{"compound": "yttrium cobalt copper sulfide (Y₈CoCu₃S₄)", "space_group": "Cm", "method": "GGA-PBEsol", "energy of formation [eV/atom]": -1.21}
{"compound": "Mg-Sc-Pd compound Mg₂ScPd₂", "space_group": "P3̄m1", "system": "Ag at the Mg position (Ag_Mg), site fraction 1/12", "method": "r²SCAN", "lattice constant a [Å]": 4.512, "lattice constant c [Å]": 5.495, "mean distance from the doped site to its 11 nearest neighbours [Å]": 2.965, "change in volume per atom [%]": -0.471}